Calculated properties

- MnCoB₂ (Pmc2₁, orthorhombic): DFT (LDA) density of states within about 0.2 eV of the Fermi energy 0.879 states/eV per atom, spin polarisation near the Fermi level -7.38 %, highest spin magnetic moment among all atomic sites 1.188 μ_B, E_MCA (positive: easy axis, negative: easy plane) 0.003 meV/atom, E_MCA/V (easy axis positive) 0.072 MJ/m³, orbital moment m_orb of the most strongly magnetic element 0.011 μ_B
- TiSnTaS₆ (P3m1, trigonal), ε = +1% along [112̄0], all other strain components zero: DFT-r2SCAN density of states within about 0.2 eV of the Fermi energy 0.317 states/eV per atom